Calculated properties

- (010) PdNiSi2 surface (space group Pmn21, orthorhombic), t_film = 16.0 Å: DFT-LDA surface energy 2.1 J/m2
- (11-20) InGaS3 surface (space group R3c, rhombohedral), t_film = 6.4 Å: PBEsol+D3(BJ) (remark: doubtful: it includes the strain energy of another functional's geometry) surface energy 0.8 J/m2
- In (space group I4/mmm), (001) surface, 10.8 Å film: GGA-PBEsol surface energy 0.6 J/m2; vs observed: In (I4/mmm): mean surface energy = 0.674 J/m² (high temperature, near melting point)
- CaMg2Sb2 (space group P-3m1), (0001) surface, 7.5 Å film: GGA-PBE (remark: doubtful: it includes the strain energy of another functional's geometry) surface energy 0.6 J/m2
- NaBiS2 (space group R-3m), (11-20) surface, 6.1 Å film: revPBE (remark: doubtful: it includes the strain energy of another functional's geometry) surface energy 0.5 J/m2
- (0001) Pt2Si3 surface (space group P63/mmc, hexagonal), t_film = 12.0 Å: PET-OMAD-S (machine-learned potential) surface energy 1.3 J/m2
- Ta2B (space group Pbcn), (001) surface, 11.3 Å film: GGA-PBEsol surface energy 3.2 J/m2
- ZrSiC2 (space group P3m1), (11-20) surface, 6.6 Å film: PET-OMat-S (machine-learned potential) (remark: doubtful: the cells may differ in a second way, such as a distortion that only some of them made, so their differences needn't come from the stated change) surface energy 1.2 J/m2
- HfWN2 (space group P-6m2), (11-20) surface, 7.4 Å film: SevenNet-l3i5 (machine-learned potential) surface energy 1.4 J/m2
- (11-20) MgCd2O3 surface (space group P3m1, trigonal), t_film = 7.0 Å: PET-MAD-S 1.6+D3(BJ) (machine-learned potential) surface energy 1.1 J/m2
- (001) Ti2Ag surface (space group I4/mmm, tetragonal), t_film = 6.0 Å: GGA-PBE surface energy 2.7 J/m2
- Ag2CoSn (space group P4/nmm), (100) surface, 8.2 Å film: PET-OMat-S (machine-learned potential) surface energy 1.0 J/m2